Calculated properties

formula, system, functional, remark, activation barrier from the separately adsorbed reactants [eV]
reaction Ru(hfac)* + H* → Ru* + Hhfac* on Ru(0001), "Hhfac: hexafluoroacetylacetone (enol), hfac: hexafluoroacetylacetonate", r²SCAN+rVV10//rev-vdW-DF2, "the same calculation in rev-vdW-DF2 missed its lab check; the saddle is only one stage's, and another may be higher; the barrier may be far too high, as the path may not begin at the reactant's lowest pose; DFT didn't follow the whole path", 2.07